ordered PbZr₀.₅Ti₀.₅O₃ (P4/mmm, #123)
functional: DFT (PBEsol)
bulk modulus: 179 GPa
expt.: PbZr0.5Ti0.5O3 (alloy): bulk modulus 76 GPa (ceramic, sample possibly porous)